{"formula": "elementary step SiH3I* + * → SiH3* + I* on Cu(111)", "xc": "harmonic transition-state theory on rev-vdW-DF2", "remark": "this method missed its lab check on barriers", "log₁₀ of the forward rate constant k_f (s⁻¹) at 200 °C": 12.1, "log₁₀ of the forward rate constant k_f (s⁻¹) at 300 °C": 12.2, "log₁₀ of the forward rate constant k_f (s⁻¹) at 400 °C": 12.3, "log10 k_b (s⁻¹ per site, unit coverages) at 300 °C": 3.3, "log10 of the reaction probability per gas-surface collision at 300 °C": 0.0}
{"formula": "the reaction CHOH* → COH* + H* on N-terminated ε-TaN(10-11)", "xc": "harmonic transition-state theory on rev-vdW-DF2", "remark": "this method missed its lab check on barriers", "log₁₀ of the forward rate constant k_f (s⁻¹) at 200 °C": 7.1, "log₁₀ of the forward rate constant k_f (s⁻¹) at 300 °C": 8.3, "log₁₀ of the forward rate constant k_f (s⁻¹) at 400 °C": 9.1, "log10 k_b (s⁻¹ per site, unit coverages) at 300 °C": 3.5}
{"formula": "the reaction CH2C(CH2)O* + O* → CH2C(CH)O* + OH* on Ru(10-15)", "xc": "harmonic transition-state theory on rev-vdW-DF2", "remark": "this method missed its lab check on barriers", "log10 of the forward rate constant in site⁻¹ s⁻¹ at 200 °C and unit coverages": -3.2, "log10 of the forward rate constant in site⁻¹ s⁻¹ at 300 °C and unit coverages": -0.4, "log10 of the forward rate constant in site⁻¹ s⁻¹ at 400 °C and unit coverages": 1.7, "log10 k_b (s⁻¹ per site, unit coverages) at 300 °C": 0.5}
{"formula": "SiH3N(C(CH3)(NCH3))(CH3)* → Me-amd* + SiH3* on Ni-terminated δ-Ni2Si(100) (b < a < c)", "case": "Me-amd: N,N'-dimethylacetamidinate", "xc": "harmonic transition-state theory on r2SCAN+rVV10//rev-vdW-DF2", "remark": "the same calculation in rev-vdW-DF2 missed its lab check on barriers; it probably has a faster way to split; only an estimate, as no saddle converged", "log₁₀ of the forward rate constant k_f (s⁻¹) at 200 °C": 3.9, "log₁₀ of the forward rate constant k_f (s⁻¹) at 300 °C": 5.5, "log₁₀ of the forward rate constant k_f (s⁻¹) at 400 °C": 6.6, "log10 k_b (s⁻¹ per site, unit coverages) at 300 °C": 0.8, "log10 of the reaction probability per gas-surface collision at 300 °C": 0.0}
{"formula": "the reaction MoO2Cl2* + H* → MoO2Cl* + HCl* on Mo(321) precovered with 10.8 H per nm²", "case": "1.11 nm² cell", "xc": "harmonic transition-state theory on RPBE//rev-vdW-DF2", "remark": "a pose with a barely broken bond is lower; an adsorbed state may be short-lived; it may split as it lands; the layer rearranges into a higher form than its reference, and a lower one may exist; only an estimate, as no saddle converged; may be too fast, as any rise to the separated fragments isn't counted", "log10 of the forward rate constant in site⁻¹ s⁻¹ at 200 °C and unit coverages": -4.7, "log10 of the forward rate constant in site⁻¹ s⁻¹ at 300 °C and unit coverages": -1.3, "log10 of the forward rate constant in site⁻¹ s⁻¹ at 400 °C and unit coverages": 1.0}
{"formula": "the reaction CH3NC(CH3)NCH2* → CH3NC(CH3)NCH* + H* on Co(0001)", "xc": "harmonic transition-state theory on RPBE//rev-vdW-DF2", "log₁₀ of the forward rate constant k_f (s⁻¹) at 200 °C": 9.8, "log₁₀ of the forward rate constant k_f (s⁻¹) at 300 °C": 10.4, "log₁₀ of the forward rate constant k_f (s⁻¹) at 400 °C": 10.8, "log10 k_b (s⁻¹ per site, unit coverages) at 300 °C": 8.3, "log10 of the reaction probability per gas-surface collision at 300 °C": -1.0}
{"formula": "the reaction SiH3SiH* → SiH3* + SiH* on Si-terminated CoSi2(111)", "xc": "harmonic transition-state theory on r2SCAN+rVV10//rev-vdW-DF2", "remark": "the same calculation in rev-vdW-DF2 missed its lab check on barriers; an earlier saddle may be higher", "log₁₀ of the forward rate constant k_f (s⁻¹) at 200 °C": 9.6, "log₁₀ of the forward rate constant k_f (s⁻¹) at 300 °C": 10.0, "log₁₀ of the forward rate constant k_f (s⁻¹) at 400 °C": 10.3, "log10 k_b (s⁻¹ per site, unit coverages) at 300 °C": 2.6}
{"formula": "elementary step CHCHCHCHCHO* + * → CCHCHCHCHO* + H* on Ni(111)", "xc": "harmonic transition-state theory on optB88-vdW//rev-vdW-DF2", "remark": "the same calculation in rev-vdW-DF2 missed its lab check on barriers", "log₁₀ of the forward rate constant k_f (s⁻¹) at 200 °C": 7.7, "log₁₀ of the forward rate constant k_f (s⁻¹) at 300 °C": 8.8, "log₁₀ of the forward rate constant k_f (s⁻¹) at 400 °C": 9.6, "log10 k_b (s⁻¹ per site, unit coverages) at 300 °C": 8.2}
{"formula": "elementary step CH3CH2CH2CH* + * → CH3CH2CH2C* + H* on W(110)", "xc": "harmonic transition-state theory on RPBE//rev-vdW-DF2", "log₁₀ of the forward rate constant k_f (s⁻¹) at 200 °C": 13.0, "log₁₀ of the forward rate constant k_f (s⁻¹) at 300 °C": 13.1, "log₁₀ of the forward rate constant k_f (s⁻¹) at 400 °C": 13.1, "log10 k_b (s⁻¹ per site, unit coverages) at 300 °C": 4.1}
{"formula": "the reaction Mo(NH2)(CO)2* → Mo(CO)2* + NH2* on Mo/N-terminated β-Mo2N(001)", "xc": "harmonic transition-state theory on RPBE//rev-vdW-DF2", "remark": "the surface itself rearranges", "log₁₀ of the forward rate constant k_f (s⁻¹) at 200 °C": -5.3, "log₁₀ of the forward rate constant k_f (s⁻¹) at 300 °C": -2.1, "log₁₀ of the forward rate constant k_f (s⁻¹) at 400 °C": 0.1, "log10 k_b (s⁻¹ per site, unit coverages) at 300 °C": 2.7}
{"formula": "dissociation of adsorbed AlH2F into adsorbed AlH2 and F on the Al/Ni-terminated NiAl(110) surface", "xc": "harmonic transition-state theory on RPBE//rev-vdW-DF2", "log₁₀ of the forward rate constant k_f (s⁻¹) at 200 °C": 5.8, "log₁₀ of the forward rate constant k_f (s⁻¹) at 300 °C": 7.1, "log₁₀ of the forward rate constant k_f (s⁻¹) at 400 °C": 8.1, "log10 k_b (s⁻¹ per site, unit coverages) at 300 °C": 12.2, "log10 of the reaction probability per gas-surface collision at 300 °C": 0.0}
{"formula": "CH3Br* → CH3* + Br* on the Si-terminated tetragonal WSi2(112) surface", "xc": "harmonic transition-state theory on optB88-vdW//rev-vdW-DF2", "remark": "the same calculation in rev-vdW-DF2 missed its lab check on barriers", "log₁₀ of the forward rate constant k_f (s⁻¹) at 200 °C": 7.3, "log₁₀ of the forward rate constant k_f (s⁻¹) at 300 °C": 8.1, "log₁₀ of the forward rate constant k_f (s⁻¹) at 400 °C": 8.7, "log10 k_b (s⁻¹ per site, unit coverages) at 300 °C": -12.1, "log10 of the reaction probability per gas-surface collision at 300 °C": -2.8}
{"formula": "the reaction CH3* → CH2* + H* on Rh(111) precovered with 7.9 CH3 per nm²", "case": "1.01 nm² cell", "xc": "harmonic transition-state theory on optB88-vdW//rev-vdW-DF2", "remark": "the same calculation in rev-vdW-DF2 missed its lab check on clean surfaces' barriers; the layer rearranges into a higher form than its reference, and a lower one may exist; the search may have missed a lower arrangement of the layer", "log₁₀ of the forward rate constant k_f (s⁻¹) at 200 °C": 8.4, "log₁₀ of the forward rate constant k_f (s⁻¹) at 300 °C": 9.2, "log₁₀ of the forward rate constant k_f (s⁻¹) at 400 °C": 9.8, "log10 k_b (s⁻¹ per site, unit coverages) at 300 °C": 10.6}
{"formula": "SiClI2* dissociation into SiI2* and Cl* on the Si-terminated C49-TiSi2(021) surface (a < c < b)", "xc": "harmonic transition-state theory on rev-vdW-DF2", "remark": "this method missed its lab check on barriers; the surface itself rearranges; an adsorbate has partly split; the barrier may be far too high, as the path may not begin at the reactant's lowest pose", "log₁₀ of the forward rate constant k_f (s⁻¹) at 200 °C": 4.3, "log₁₀ of the forward rate constant k_f (s⁻¹) at 300 °C": 5.7, "log₁₀ of the forward rate constant k_f (s⁻¹) at 400 °C": 6.7}
{"formula": "the reaction Al(CH3CH(CH2)CH3)3I* → Al(CH3CH(CH2)CH3)3* + I* on Al-terminated γ-TiAl(110)", "xc": "harmonic transition-state theory on RPBE//rev-vdW-DF2", "log₁₀ of the forward rate constant k_f (s⁻¹) at 200 °C": 8.8, "log₁₀ of the forward rate constant k_f (s⁻¹) at 300 °C": 9.5, "log₁₀ of the forward rate constant k_f (s⁻¹) at 400 °C": 10.0, "log10 k_b (s⁻¹ per site, unit coverages) at 300 °C": 13.1}
{"formula": "the reaction AlH2F* → AlHF* + H* on Al/Co-terminated CoAl(110)", "xc": "harmonic transition-state theory on RPBE//rev-vdW-DF2", "log₁₀ of the forward rate constant k_f (s⁻¹) at 200 °C": 13.0, "log₁₀ of the forward rate constant k_f (s⁻¹) at 300 °C": 13.1, "log₁₀ of the forward rate constant k_f (s⁻¹) at 400 °C": 13.1, "log10 k_b (s⁻¹ per site, unit coverages) at 300 °C": 11.6, "log10 of the reaction probability per gas-surface collision at 300 °C": 0.0}
{"formula": "dissociation of adsorbed SiF2N(CH3)2 into adsorbed SiFN(CH3)2 and F on the Co/Si-terminated CoSi(100) surface", "xc": "harmonic transition-state theory on RPBE//rev-vdW-DF2", "log₁₀ of the forward rate constant k_f (s⁻¹) at 200 °C": 0.2, "log₁₀ of the forward rate constant k_f (s⁻¹) at 300 °C": 2.3, "log₁₀ of the forward rate constant k_f (s⁻¹) at 400 °C": 3.9, "log10 k_b (s⁻¹ per site, unit coverages) at 300 °C": 9.5}
{"formula": "breakdown of Ir(C2H4)Cl2 already adsorbed on iridium (111) into IrCl2* and C2H4*", "xc": "harmonic transition-state theory on rev-vdW-DF2", "remark": "this method missed its lab check on barriers", "log₁₀ of the forward rate constant k_f (s⁻¹) at 200 °C": 8.4, "log₁₀ of the forward rate constant k_f (s⁻¹) at 300 °C": 9.2, "log₁₀ of the forward rate constant k_f (s⁻¹) at 400 °C": 9.7}
{"formula": "SiCl3F* → SiCl3* + F* step on the Si-terminated IrSi(011) slab (axes b < a < c)", "xc": "harmonic transition-state theory on r2SCAN+rVV10//rev-vdW-DF2", "remark": "the same calculation in rev-vdW-DF2 missed its lab check on barriers; the path may rise further; only an estimate, as no saddle converged; further bonds break past the saddle", "log₁₀ of the forward rate constant k_f (s⁻¹) at 200 °C": 3.5, "log₁₀ of the forward rate constant k_f (s⁻¹) at 300 °C": 5.1, "log₁₀ of the forward rate constant k_f (s⁻¹) at 400 °C": 6.1, "log10 k_b (s⁻¹ per site, unit coverages) at 300 °C": -9.2, "log10 of the reaction probability per gas-surface collision at 300 °C": -7.0}
{"formula": "splitting of chemisorbed OSiO into adsorbed SiO and an oxygen adatom on Al-terminated θ-CuAl2(001)", "xc": "harmonic transition-state theory on optB88-vdW//rev-vdW-DF2", "remark": "the same calculation in rev-vdW-DF2 missed its lab check on barriers; the surface itself rearranges", "log₁₀ of the forward rate constant k_f (s⁻¹) at 200 °C": 6.2, "log₁₀ of the forward rate constant k_f (s⁻¹) at 300 °C": 7.4, "log₁₀ of the forward rate constant k_f (s⁻¹) at 400 °C": 8.3}
{"formula": "the reaction CN* → C* + N* on Mo/Si-terminated tetragonal MoSi2(110)", "xc": "harmonic transition-state theory on r2SCAN+rVV10//rev-vdW-DF2", "remark": "the same calculation in rev-vdW-DF2 missed its lab check on barriers", "log₁₀ of the forward rate constant k_f (s⁻¹) at 200 °C": -3.3, "log₁₀ of the forward rate constant k_f (s⁻¹) at 300 °C": -0.5, "log₁₀ of the forward rate constant k_f (s⁻¹) at 400 °C": 1.5, "log10 k_b (s⁻¹ per site, unit coverages) at 300 °C": -14.2}
{"formula": "reaction Ni(iPr-amd)2* + H* → Ni(iPr-amd)* + HiPr-amd* on Ni/Si-terminated NiSi(111)", "case": "HiPr-amd: N,N'-diisopropylacetamidine, iPr-amd: N,N'-diisopropylacetamidinate", "xc": "harmonic transition-state theory on rev-vdW-DF2", "remark": "this method missed its lab check on barriers; the path may rise further; the barrier may be far too high, as the path may not begin at the reactant's lowest pose; only an estimate, as no saddle converged", "log10 of the forward rate constant in site⁻¹ s⁻¹ at 200 °C and unit coverages": -7.9, "log10 of the forward rate constant in site⁻¹ s⁻¹ at 300 °C and unit coverages": -4.4, "log10 of the forward rate constant in site⁻¹ s⁻¹ at 400 °C and unit coverages": -2.0, "log10 k_b (s⁻¹ per site, unit coverages) at 300 °C": -23.3}
{"formula": "reaction CH2CHCH2* → CH2CH* + CH2* on Si-terminated PtSi(011) (axes b < a < c)", "xc": "harmonic transition-state theory on RPBE//rev-vdW-DF2", "log₁₀ of the forward rate constant k_f (s⁻¹) at 200 °C": -4.9, "log₁₀ of the forward rate constant k_f (s⁻¹) at 300 °C": -1.5, "log₁₀ of the forward rate constant k_f (s⁻¹) at 400 °C": 0.9, "log10 k_b (s⁻¹ per site, unit coverages) at 300 °C": 2.8}
{"formula": "HI(ads) + O(ads) → OH(ads) + I(ads) on Al/Ir-terminated IrAl(110)", "xc": "harmonic transition-state theory on optB88-vdW//rev-vdW-DF2", "remark": "the same calculation in rev-vdW-DF2 missed its lab check on barriers", "log10 of the forward rate constant in site⁻¹ s⁻¹ at 200 °C and unit coverages": 13.0, "log10 of the forward rate constant in site⁻¹ s⁻¹ at 300 °C and unit coverages": 13.1, "log10 of the forward rate constant in site⁻¹ s⁻¹ at 400 °C and unit coverages": 13.0, "log10 k_b (s⁻¹ per site, unit coverages) at 300 °C": 2.8}